First-principles data

crystal	symmetry	case	theory	remark	result
gas-phase reaction MoOCl4 + SiF(OH)(OSiH3)2 → Mo(OSiF(OSiH3)2)(OH)Cl4	-	second reactant: a molecular model of a silanol beside a fluoride; surface modeled: silica	PW6B95-D3(BJ)//ωB97X-D3(BJ) (ωB97X-V for some structures)	not checked against measurements	activation enthalpy at 298 K (from separated reactants, singlet path) 81.7 kJ/mol
one Pt atom on free-standing monolayer 1T-HfSe2 with one Se vacancy in the upper face	-	-	HSE06+rVV10 on r²SCAN+rVV10 geometries	not checked against measurements; leaving the opening costs more	barrier to pass through the sheet from where it lands (from above) 2.08 eV; barrier to pass through the sheet from where it lands (from below) 0.50 eV
Ru(0001) with 1 ML of H in fcc hollow sites	-	H2 adsorbed, 1.01 nm² surface unit cell	r²SCAN+rVV10	-	change in the cell's dipole moment on adsorption (positive if its positive end points outward) 0.00 e Å; change in work function on adsorption 0.00 eV; zero-point correction to the adsorption energy 0.02 eV; harmonic entropy of adsorption (250 °C, 1 bar) -43 J/(mol K)
C16 CuAl2	-	germanium-on-aluminum substitution	RPBE	not checked against measurements	relaxation volume 1.4 Å³; slope of the formation energy with tensile biaxial strain in the (001) plane 9 meV/%; slope of the formation energy with tensile strain under uniaxial stress along [100] 3 meV/%
otherwise hydrogen-covered silicon (110) surface	-	reaction SiH3Cl(g) → SiH2Cl* + H* (dissociative adsorption) at two bonded surface atoms (bare Si and bare Si), surface cell area 1.25 nm²	RPBE//r²SCAN+rVV10	r2SCAN+rVV10 missed its lab check on barriers	activation barrier (from the adsorbed state) 0.19 eV; transition-state energy (relative to the separated reactants) 0.32 eV; reverse barrier 1.95 eV; overall barrier (largest rise from any state to a later one) 0.32 eV
freestanding (111)-oriented cubic Fm-3m ZrO2 thin film with a thickness of 5 cation layers	-	double-sided H2O adsorption, 4 per side per 45 Å² cell	PBEsol on r²SCAN+rVV10 geometries	not checked against measurements; the film left that phase as it relaxed, and what it became depends on the search; sensitive to the arrangement of H	magnitude of the difference between its faces' vacuum levels 0.00 eV
In-Ga-Zn oxide (amorphous, 10:1:1 metal atomic ratio)	-	O atom (bonded to 3 In and 1 Zn; 3.64 Å from the defect) at an O vacancy (charge 0; the missing O was bonded to 2 In and 1 Zn; nearest metals In at 1.7 Å, In at 1.9 Å, Zn at 2.1 Å, In at 3.4 Å and In at 3.5 Å)	r2SCAN	not checked against measurements; a learned potential made the glass; it may ionize in a larger cell; with the core hole its sign may differ	initial-state O 1s binding-energy shift (relative to its element's mean in the defect-free film) -0.50 eV; initial-state O 1s binding-energy shift (relative to the same atom without the defect) -0.20 eV
gas-phase dissociative ionization e⁻ + InH2(NEtMe) → InH(NEtMe) + H⁺ + 2 e⁻	-	-	B2GP-PLYP-D3(BJ)//ωB97X-D3(BJ)	not checked against measurements	thermochemical threshold energy at 0 K 16.51 eV
In-Ga-Zn oxide (amorphous, 4:2:3 metal atomic ratio)	-	Ga atom (neighbours O at 1.82, 1.87 and 1.94 Å; nearest metal Zn at 2.88 Å; 1.89 Å from the defect) with the most spin in its sphere at an O vacancy (charge +1; the missing O was bonded to 1 In, 1 Ga and 1 Zn; nearest metals Ga at 1.9 Å, Zn at 2.3 Å, In at 2.6 Å, Zn at 3.0 Å and In at 3.5 Å)	LAK on r²SCAN geometries	not checked against measurements; a learned potential made the glass; it may ionize in a larger cell; the isotropic part lacks core polarization; this form is never the stable one in HSE06	isotropic ⁶⁹Ga hyperfine coupling 2942 MHz; principal ⁶⁹Ga hyperfine value (smallest in size) 2861 MHz; principal ⁶⁹Ga hyperfine value (middle in size) 2861 MHz; principal ⁶⁹Ga hyperfine value (largest in size) 3105 MHz
Cu2O	Pn-3m	Bi on Cu's site, with the pure elements as reservoirs	r²SCAN with HSE06 band edges	not converged with the cell's size; not checked against measurements	formation energy with Fermi level in mid gap 1.24 eV; most stable charge with Fermi level in mid gap 1 e
MgO in the rock-salt structure with Be occupying 2 of the 16 Mg sites in the cell	-	one quasi-random arrangement, film strained +2% biaxially in the (001) plane, P1 structure	r²SCAN+rVV10	not checked against measurements	effective coordination number of Mg 5.8; largest displacement of Mg from its ideal site 0.15 Å; largest displacement of O from its ideal site 0.22 Å
Ge–Ge bond rupture on H₂O attack in aqueous medium (germanium represented by the cluster Ge(OH)3–GeH3)	-	neat H₂O, associative path, 3 added explicit H₂O	ωB97M-V/SMD//B3LYP-D4	this method missed its lab check	electronic energy of the product complex relative to the separated reactants -25.0 kJ/mol